Simulation summary

According to optB88-vdW, InSb3STe5 (Cm) has a calculated band-gap energy of 0.27 eV.
According to DFT-PBEsol, InSb2O4Br (P4/mmm) has a wavenumber of the lowest-lying optical phonon at the Brillouin zone centre (negative if imaginary) of 56.74 cm-1.
At the PET-OMat-S (machine-learned potential) level, Ga4Se2Te3S (P1) shows a transverse elastic wave velocity in the polycrystal of 1.876 km s⁻¹ and a Debye temperature from elastic constants of 199.7 K.
According to AM05, ZrPdAuSn (F-43m) has an E_form of -0.58 eV/atom.
At the LAK level, Cr8Al3B (P422) (remark: doubtful: it includes the strain energy of another functional's geometry) shows an E_form of 0.57 eV/atom.
According to DFT (r2SCAN), WNb2Mo3 (Cmmm) has a volume per atom of 16.4 A^3/atom.
According to DFT (r2SCAN), Bi4O7 (P-1) (biaxial ε_∥ = -2%, (001) plane) has a static dielectric constant of 34.3.
At the mBJ level, InAl3N4 (Pm) shows a calculated smallest valence-to-conduction band gap at the same k-point of 3.067 eV.
At the DFT (r2SCAN) level, Zn6TeS4Se (Cm) shows a volume per atom of 21.4 A^3/atom.
According to SOGGA, LaYAuZn (F-43m) has a wavenumber of the lowest-lying optical phonon at the Brillouin zone centre (negative if imaginary) of 61.69 cm-1.
According to LDA+SOC, TaNi2Ga (Fm-3m) has a density of states within about 0.2 eV of the Fermi energy of 0.564 states/eV per atom and an average Fermi velocity of 3.576 10⁵ m/s.
According to r2SCAN+rVV10, ZrMoSe3Te (P3m1) (+3% shear strain between [1-100] and [0001]) has a density of states within about 0.2 eV of the Fermi energy of 0.332 states/eV per atom, a ΔE vs. the undeformed cell of 0.621 meV atom⁻¹ and a shear stress component of 0.276 GPa.